We ran HSE06 hybrid DFT on La on Zr's site in monoclinic ZrO2 (P21/c) (charge +2, spin 3/2, about C1 symmetry, nucleus: Zr with 7 O at 2.01 to 2.35 Å, 7.51 Å from the atom with the most spin) (remark: a lower, rearranged state exists; the isotropic part is numerically unsure by about 3 MHz; the isotropic part lacks core polarization) and found that its A(⁹¹Zr) principal value (smallest in magnitude) is 4.20 MHz, its intermediate-magnitude principal value of the ⁹¹Zr hyperfine tensor is 5.25 MHz and its zirconium-91 principal hyperfine coupling (largest in magnitude) is 5.76 MHz.

We ran HSE06 hybrid DFT on a complex of a gallium-for-hafnium substitution and a fluorine-for-oxygen substitution (Ga(Hf)–F(O)) in ordered Hf0.5Zr0.5O2 (Pc) (polar orthorhombic phase, Hf and Zr in alternate (001) planes, charge -1, spin 1/2, on the O site with 2 Hf and 1 Zr at a mean 2.11 Å, about C1 symmetry, nucleus: Zr with 7 O at 2.01 to 2.30 Å, 3.45 Å from the atom with the most spin) (remark: this charge is never the stable one; the isotropic part is numerically unsure by about 3 MHz; the isotropic part lacks core polarization) and found that its A(⁹¹Zr) principal value (smallest in magnitude) is -1.48 MHz, its intermediate-magnitude principal value of the ⁹¹Zr hyperfine tensor is -2.49 MHz and its zirconium-91 principal hyperfine coupling (largest in magnitude) is -4.40 MHz.

When a complex of a zirconium-for-hafnium substitution and a titanium-for-hafnium substitution (Zr(Hf)–Ti(Hf)) in ferroelectric orthorhombic HfO2 (charge -1, spin 1/2, about C1 symmetry, nucleus: Zr with 7 O at 2.04 to 2.30 Å, part of the defect, 3.73 Å from the atom with the most spin) is calculated with HSE06 hybrid DFT (remark: hardly checked against measurements for such a metal; the isotropic part is numerically unsure by about 3 MHz; the electron may be partly the host's own; the isotropic part lacks core polarization), the A(⁹¹Zr) principal value (smallest in magnitude) is 0.93 MHz, the intermediate-magnitude principal value of the ⁹¹Zr hyperfine tensor is 1.41 MHz and the zirconium-91 principal hyperfine coupling (largest in magnitude) is 1.60 MHz.